Li-Fe-Al compound LiFeAl2 in P4/mmm, no. 123; r2SCAN meta-GGA; net magnetization 0.00 μ_B/atom
AgCu5S4 (silver copper sulfide) in Cm, no. 8; r2SCAN meta-GGA (remark: the magnetic order is undecided); net magnetization 0.13 μ_B/atom
ThNi2P2 (thorium nickel phosphide) in P4/nmm, no. 129; r2SCAN meta-GGA; net magnetization 0.00 μ_B/atom
SbTeI in C2/m; vdW-DF3-opt2; net magnetization 0.00 μ_B/atom
Mg-Au-Pb compound Mg6AuPb2 in P-62m, no. 189; r2SCAN meta-GGA; net magnetization 0.00 μ_B/atom
Li2BaGe in Pmmn; r2SCAN meta-GGA; net magnetization 0.00 μ_B/atom
K2Si2O5 in P63; r2SCAN+rVV10; net magnetization 0.00 μ_B/atom
Y2Sc2Pb2C in I4/mmm; r2SCAN meta-GGA; net magnetization 0.00 μ_B/atom
RbCdP in P63/mmc; HSE06 hybrid DFT; net magnetization 0.00 μ_B/atom
TaMoS4 (tantalum molybdenum sulfide) in Pmma, no. 51; rev-vdW-DF2; net magnetization 0.00 μ_B/atom
Bi2ZnPdO6 (bismuth zinc palladium oxide) in R3, no. 146; r2SCAN meta-GGA; net magnetization 0.00 μ_B/atom
K-Mg-Pb compound K2MgPb in Cmcm, no. 63; r2SCAN+rVV10; net magnetization 0.00 μ_B/atom
Zr-Hg compound Zr3Hg in Pm-3m, no. 221; r2SCAN meta-GGA; net magnetization 0.00 μ_B/atom
Al2Hf5N3 (aluminum hafnium nitride) in R-3m, no. 166; r2SCAN meta-GGA; net magnetization 0.00 μ_B/atom
Ba-Rh-Sn compound BaRh4Sn12 in Im-3, no. 204; r2SCAN meta-GGA; net magnetization 0.00 μ_B/atom
LaBi3S6 in P21/m; r2SCAN+rVV10; net magnetization 0.00 μ_B/atom